DFT results

We ran the learned potential PET-MAD (on structures that it relaxed and DFT didn't) on Ca4OF6 (P42/nmc) (ion: F, by: vacancy) and found that its F vacancy migration barrier from a machine-learned potential is 0.36 eV and its MLIP migration energy for three-dimensional vacancy-mediated F diffusion is 0.37 eV.